Within HSE06, substitutional Ge on the N site in wurtzite GaN (charge +2, spin 3/2, about C3v symmetry, nucleus: N with 4 Ga at 1.90 to 1.96 Å, 3.32 Å from the atom with the most spin, mean of 3 alike) is found to have an isotropic ¹⁴N hyperfine coupling a of 3.08 MHz, an axial ¹⁴N hyperfine coupling b (A∥ = a + 2b) of 1.42 MHz, a quadrupole coupling eQVzz/h of ¹⁴N of 0.46 MHz, a field-gradient asymmetry η of 0.84, a net spin on the atom (in its Voronoi cell) of 0.075 electrons and a net s spin on the atom (in its PAW sphere) of 0.004 electrons.
Substitutional Fe on the Si site in sinoite (Si2N2O) (charge -2, spin 2, about C1 symmetry, nucleus: N with 2 Si at 1.64 Å and 1 Fe at 1.98 Å, 1.98 Å from the atom with the most spin) was studied in PBEsol on HSE06 geometries, where its isotropic ¹⁴N hyperfine coupling a equals 2.60 MHz, its axial ¹⁴N hyperfine coupling b (A∥ = a + 2b) equals 0.64 MHz, its quadrupole coupling eQVzz/h of ¹⁴N equals 0.77 MHz and its net spin on the atom (in its Voronoi cell) equals 0.086 electrons.
Within HSE06, the H–N complex (H_i–N_i) in wurtzite AlN (charge -1, spin 1/2, about Cs symmetry, nucleus: N with 4 Al at 1.76 to 1.94 Å and 1 N at 2.00 Å, part of the defect and with the most spin) (remark: this charge is never the stable one) is found to have an isotropic ¹⁴N hyperfine coupling a of 30.6 MHz, an axial ¹⁴N hyperfine coupling b (A∥ = a + 2b) of 32.4 MHz, a quadrupole coupling eQVzz/h of ¹⁴N of 3.46 MHz, a field-gradient asymmetry η of 0.14, a net spin on the atom (in its Voronoi cell) of 0.576 electrons and a net s spin on the atom (in its PAW sphere) of 0.019 electrons.
Within HSE06, substitutional Fe on the Si site in beta-Si3N4 (charge -2, spin 2, about Cs symmetry, nucleus: N with 2 Si at 1.65 Å and 1 Fe at 1.95 Å, 1.95 Å from the atom with the most spin) is found to have an isotropic ¹⁴N hyperfine coupling a of 2.76 MHz, an axial ¹⁴N hyperfine coupling b (A∥ = a + 2b) of 0.60 MHz, a quadrupole coupling eQVzz/h of ¹⁴N of 1.33 MHz, a field-gradient asymmetry η of 0.61, a net spin on the atom (in its Voronoi cell) of 0.073 electrons and a net s spin on the atom (in its PAW sphere) of 0.004 electrons.
Within PBEsol on HSE06 geometries, a N interstitial in α-quartz SiO2 (P3_221, no. 154) (charge 0, spin 1/2, about C1 symmetry, nucleus: N with 1 O at 1.31 Å and 2 Si at 1.74 Å, part of the defect, 1.31 Å from the atom with the most spin) is found to have an isotropic ¹⁴N hyperfine coupling a of 4.60 MHz, an axial ¹⁴N hyperfine coupling b (A∥ = a + 2b) of 19.3 MHz, a quadrupole coupling eQVzz/h of ¹⁴N of 3.57 MHz and a net spin on the atom (in its Voronoi cell) of 0.372 electrons.
Within HSE06, the N–vacancy complex (N_O–V_O) in baddeleyite (ZrO2) (charge 0, spin 1/2, on the O site with 4 Zr at a mean 2.21 Å and the O site with 3 Zr at a mean 2.09 Å, about C1 symmetry, nucleus: N with 4 Zr at 2.09 to 2.24 Å, part of the defect, 4.41 Å from the atom with the most spin) is found to have an isotropic ¹⁴N hyperfine coupling a of 0.86 MHz, an axial ¹⁴N hyperfine coupling b (A∥ = a + 2b) of 1.51 MHz, a quadrupole coupling eQVzz/h of ¹⁴N of -0.62 MHz, a field-gradient asymmetry η of 0.88, a net spin on the atom (in its Voronoi cell) of 0.052 electrons and a net p spin on the atom (in its PAW sphere) of 0.009 electrons.
A boron–nitrogen divacancy (V_B–V_N) in cubic B1 N1 (F-43m, no. 216) (charge -1, spin 1/2, about Cs symmetry, nucleus: N with 4 B at 1.56 to 1.59 Å, 2.44 Å from the atom with the most spin) was studied in PBEsol on HSE06 geometries, where its isotropic ¹⁴N hyperfine coupling a equals 5.36 MHz, its axial ¹⁴N hyperfine coupling b (A∥ = a + 2b) equals 1.96 MHz, its quadrupole coupling eQVzz/h of ¹⁴N equals 0.05 MHz and its net spin on the atom (in its Voronoi cell) equals 0.032 electrons.
N on O's site next to N on O's site in α-Al2O3 (R-3c) (charge +1, spin 1/2, about C1 symmetry, nucleus: N with 1 N at 1.42 Å and 3 Al at 1.86 to 2.01 Å, part of the defect, 1.42 Å from the atom with the most spin) was studied in PBEsol on HSE06 geometries, where its isotropic ¹⁴N hyperfine coupling a equals 2.08 MHz, its axial ¹⁴N hyperfine coupling b (A∥ = a + 2b) equals 13.9 MHz and its net spin on the atom (in its Voronoi cell) equals 0.259 electrons.